DFT results

With PBEsol, we obtain for ordered Ge₀.₂Si₀.₈C [P3m1] a shear modulus (Hill average) of 177.5 GPa, a Young's modulus (Hill average) of 417.5 GPa, an elastic constant C11 of 481.9 GPa, an elastic constant C12 of 105.2 GPa and an elastic constant C13 of 58.79 GPa.